LAK on r2SCAN geometries gives an O atom (bonded to 1 In and 2 Ga; 3.94 Å from the defect) at an O vacancy holding one H (charge +1; as H on metal; the missing O was bonded to 3 Ga; nearest metals Ga at 1.9 Å, Ga at 1.9 Å, Ga at 2.6 Å, In at 3.2 Å and Ga at 3.3 Å) in a-In-Ga-O (cation ratio In:Ga = 1:2) (remark: such values missed their lab check; a learned potential made the glass) a C_Q (e²qQ/h) of ¹⁷O of 5.23 MHz.